{"compound": "SnCu₂Te₃", "space_group": "#8", "system": "magnesium incorporated on the copper sublattice, 1 in 10", "method": "HSE06", "density of states N(E) averaged over approximately EF ± 0.4 eV [states/eV per atom]": 0.211}
{"compound": "In₂Ag₃Au₈", "space_group": "#65", "system": "germanium incorporated on the indium sublattice, 1 in 4", "method": "PBEsol", "density of states N(E) averaged over approximately EF ± 0.4 eV [states/eV per atom]": 0.298}
{"compound": "V₂NbTa₃C₆", "space_group": "#99", "system": "neutral missing carbon atom (next to 1 Nb and 5 Ta), 48-atom cell", "method": "PBEsol", "density of states N(E) averaged over approximately EF ± 0.4 eV [states/eV per atom]": 0.454}
{"compound": "NiTeO", "space_group": "P4/nmm", "system": "Cu substituting for Ni, 1 in 8", "method": "PBEsol", "density of states N(E) averaged over approximately EF ± 0.4 eV [states/eV per atom]": 0.681, "spin polarization ratio near the Fermi energy [%]": 1.10, "largest atomic spin magnetic moment [Bohr magnetons]": 0.132}
{"compound": "Ni₃Si₄", "space_group": "#2", "method": "mBEEF", "density of states N(E) averaged over approximately EF ± 0.4 eV [states/eV per atom]": 0.312}
{"compound": "In₅Ti₂", "space_group": "#127", "system": "tin incorporated on the titanium sublattice, 1 in 8", "method": "PBEsol", "density of states N(E) averaged over approximately EF ± 0.4 eV [states/eV per atom]": 0.632}
{"compound": "WMoNb₂Se₈", "space_group": "#6", "method": "LAK", "density of states N(E) averaged over approximately EF ± 0.4 eV [states/eV per atom]": 0.390}
{"compound": "Ta₂Hf₃C₅", "space_group": "#12", "method": "r2SCAN", "density of states N(E) averaged over approximately EF ± 0.4 eV [states/eV per atom]": 0.245}
{"compound": "CrNb₅CN₅", "space_group": "#6", "method": "optB88-vdW", "remark": "not the ground state", "density of states N(E) averaged over approximately EF ± 0.4 eV [states/eV per atom]": 0.423, "spin polarization ratio near the Fermi energy [%]": 6.21, "largest atomic spin magnetic moment [Bohr magnetons]": 2.776}
{"compound": "Cu₆CaSb₄", "space_group": "#143", "system": "neutral missing antimony atom (9-fold site), 33-atom cell", "method": "HSE06", "density of states N(E) averaged over approximately EF ± 0.4 eV [states/eV per atom]": 0.300}
{"compound": "SnAsTe₃", "system": "aluminum incorporated on the arsenic sublattice in a sheet, 1 in 7", "method": "HSE06", "density of states N(E) averaged over approximately EF ± 0.4 eV [states/eV per atom]": 0.347}
{"compound": "MoTa₇", "space_group": "#2", "system": "neutral molybdenum-on-tantalum antisite defect (next to 8 Ta), 32-atom cell", "method": "HSE06", "density of states N(E) averaged over approximately EF ± 0.4 eV [states/eV per atom]": 0.949}